Computed values

Crystal; System; Method; Remark; Result
BHOH* dissociation to BOH* + H* at the (111) surface of molybdenum; -; rev-vdW-DF2; not checked against measurements; reaction energy (each species adsorbed separately) -0.03 eV
the reaction O2* → 2 O* on Ru(10-15) precovered with 8.9 O per nm²; 1.35 nm² cell; rev-vdW-DF2; "not checked against measurements; the layer rearranges into a higher form than its reference, and a lower one may exist; the search may have missed a lower arrangement of the layer"; reaction energy (each species adsorbed separately) -1.99 eV
a-SiO2 with 4.1 Si-CH3 groups/nm²; etch step (*O)2Si(CH3)2 + HF(g) + NH3(g) → (*O)2SiF(CH3) + CH4(g) + NH3(g) (HF replacing CH3, with NH3 as the proton's relay), cleavage of the 1.84 Å bond of the Si initially coordinated by O at 1.64 and 1.65 Å and C at 1.84 and 1.85 Å, cell area 1.45 nm²; rev-vdW-DF2//r2SCAN+rVV10; "not checked against measurements; may include the release of crowding strain; one patch of a glass that a learned potential made; one site of one small amorphous model"; "reaction energy (from the separated reactants to the separated products) -1.91 eV; reaction energy (from the separated reactants to the adsorbed products, before desorption) -2.30 eV"
elementary step *AlCl → *Al + *Cl on Ir(111); -; r2SCAN+rVV10//rev-vdW-DF2; this method puts whole depositions too far uphill; reaction energy (each species adsorbed separately) 0.99 eV